First-principles data

DD-r2SCAN predicts that As on C's site next to a vacancy of C in C in Fd-3m (in its lowest form at each charge) has a defect relaxation volume for q = 0 of 5.0 Å3, a lowest (most negative or least positive) strain derivative of the formation energy among defect orientations, (001) biaxial tension, q = 0 of -304 meV/%, a maximum dE_f/dε over defect orientations for biaxial tensile strain in the (001) plane, charge state 0 of -242 meV/%, a minimum ∂E_form/∂ε over orientations, uniaxial tension along [110] with lateral relaxation, charge state 0 of -325 meV/% and a strain sensitivity of the defect formation energy under [110] uniaxial tensile stress, signed maximum over orientations (q = 0) of 41 meV/%.

transition-state theory on r2SCAN+rVV10 (no better than guessing on published processes) gives the initial uptake of tricarbonyl(2,3-dimethylbutadiene)ruthenium after the inhibitor bis(dimethylamino)dimethylsilane (100 Pa; a full layer wherever it stays) on clean Ru(0001) vs. methylated amorphous SiO2 as a proxy for SiOCH, with Si-CH3 and OH densities of 2.8 and 1.4 nm⁻² (precursor pressure at the surface 10 Pa) (remark: this method missed its lab check on sticking probabilities; first steps on ideal surfaces, not a film's selectivity; one patch of a glass that a learned potential made; the slab may have a lower form; this approach missed its lab check on selectivity; uptake on Ru(0001) may be too high; uptake on SiOCH may be too high) a log10 of the uptake rate ratio of Ru(0001) to SiOCH at 150 °C of 5.5, a log10 of the uptake rate ratio of Ru(0001) to SiOCH at 250 °C of 4.4 and a log10 of the uptake rate ratio of Ru(0001) to SiOCH at 350 °C of 3.7.

LAK on r2SCAN geometries predicts that a Ga atom (bonded to 4 O; 3.10 Å from the defect) at an O vacancy (charge +2; the missing O was bonded to 1 Ga and 3 Zn; nearest metals Zn at 2.1 Å, Zn at 2.1 Å, Ga at 2.1 Å, Zn at 2.3 Å and Ga at 3.1 Å) in amorphous InGaZnO4 (remark: such values missed their lab check; a learned potential made the glass) has a ⁷¹Ga quadrupolar coupling constant C_Q of 13.8 MHz.

r2SCAN+rVV10 gives a 4-atom Pd cluster on bare TiN(111), ending in Ti (lowest form found, unreacted with the surface) (remark: this method missed its lab check; a larger cell may hold a lower, longer shape; the slab's magnetism may be an artefact) an average binding energy per atom of the supported cluster, free-atom reference (positive = bound) of 5.16 eV and a splitting energy into 2-atom + 2-atom adsorbed clusters of 0.38 eV.

harmonic transition-state theory on optB88-vdW//rev-vdW-DF2 gives the bond scission of adsorbed SiI3CH3 that gives CH3* and SiI3* on the Si-terminated (110) surface of Mo3Si (remark: the same calculation in rev-vdW-DF2 missed its lab check on barriers) a log10(kf/s⁻¹) at 200 °C of -4.0, a log10(kf/s⁻¹) at 300 °C of -1.0, a log10(kf/s⁻¹) at 400 °C of 1.1, a log10 of the reverse reaction rate per site in s⁻¹ at unit coverages and 300 °C of -2.6 and a log10 of the reactive sticking probability at 300 °C of -0.2.

a collision-limit estimate on ωB97M(2)//PBE0-D3(BJ) with Lindemann falloff predicts that the gas-phase reaction SiH3CH2CHCH2 → CH2CHCH2 + SiH3 (remark: not checked against measurements) has an upper bound on the rate constant as log10(k/s⁻¹), 300 °C, 100 Pa N2 of -10.0.

PBEsol gives Rh on Ta's site in Ta in Im-3m (remark: this method missed its lab check) a change in defect formation energy at -1.5% volumetric strain under hydrostatic deformation of -99 meV, a change in defect formation energy at +1.5% volumetric strain under hydrostatic deformation of 96 meV, an E_f(ε) − E_f(0) for biaxial strain ε = -2% in the (110) plane of -132 meV, an E_f(ε) − E_f(0) for biaxial strain ε = +2% in the (110) plane of 113 meV, a change in defect formation energy at -1% strain under uniaxial stress along [100] of -17 meV and a change in defect formation energy at +1% strain under uniaxial stress along [100] of 17 meV.

binary-encounter-Bethe (BEB) theory on Hartree-Fock orbitals with an ωB97M-V threshold predicts that gaseous IrH2F2 (name: difluorodihydridoiridium) (remark: not checked against measurements; Hartree-Fock's electronic state may differ from DFT's) has a maximum total electron-impact ionization cross section of 7.52 Å² and an electron ionization (EI) cross-section peak energy of 100 eV.

ωB97X-D3(BJ) predicts that gaseous GaMe2F⁺ (doublet, cation of: fluorodimethylgallium) has a shortest Ga–C bond length (central atom to ligand) of 1.934 Å, a longest centre–ligand distance r_max(Ga–C) of 2.266 Å, a Ga–F distance of 1.708 Å, a C-Ga-C bond angle of 110 °, a θ_min(C–Ga–F) of 99 ° and a largest C–Ga–F bond angle of 151 °.

ωB97M-V//ωB97X-D3(BJ) predicts that the gas-phase dissociative electron attachment e⁻ + Zn(NHtBu)2 → Zn(NHtBu)⁻ + NHtBu (remark: not checked against measurements) has a thermodynamic threshold (T = 0 K) of 2.13 eV.

transition-state theory on r2SCAN+rVV10 predicts that the reaction O-H* + Ru(EtCp)(dmpd) → O-Ru(EtCp)* + Hdmpd (Ru(EtCp)(dmpd) = (2,4-dimethylpentadienyl)(ethylcyclopentadienyl)ruthenium) at a full inhibitor layer of butylphosphonic acid (bound by BuPO3H2 + OH* → PC4H10O3* + H2O; 3.4 per nm²), less one molecule per cell, on amorphous SiO2 with 4.1 OH per nm² (1.45 nm² cell, gas at 10 Pa) (remark: not checked against measurements; an unconfirmed saddle; one patch of a glass that a learned potential made; the slab has a lower form; with estimated vibrations) has a log10 of the pre-exponential factor for the reaction from the adsorbed state in s⁻¹ at 250 °C of 13.4 and a log10 of the surface reaction rate constant relative to the adsorbed state, k in s⁻¹, T = 250 °C of -2.8.

r2SCAN on r2SCAN+rVV10 geometries predicts that one H2O molecule in hydrogenated amorphous silicon, with 10% H (modelled as H12Si108) (at one cell's bottleneck, in a ring of 8 Si atoms, centred 1.77 Å from the nearest atom of the undisturbed glass, closest contact O to Si 1.91 Å) (remark: not checked against measurements; a learned potential made the glass; bonds of the glass change; for the intact gas, which may also react with the glass; a lower path may be missing) has an ETS − E_gas for permeation (TS: highest point of the easiest path through the glass, gas: free-gas reference state) of 2.83 eV and a diffusion barrier (highest point on the lowest-barrier path through the glass, relative to the lowest-energy site) of 3.25 eV.